An In atom (bonded to 5 O at 2.05 to 2.59 Å) in amorphous InGaZnO4 of low density (5.53 g/cm³) (defect-free, quenched sample 7) was studied in r²SCAN (remark: such values missed their lab check, which had only other elements; a learned potential made the glass), where its quadrupole coupling C_Q of ¹¹⁵In equals -227 MHz and its field-gradient asymmetry η equals 0.71.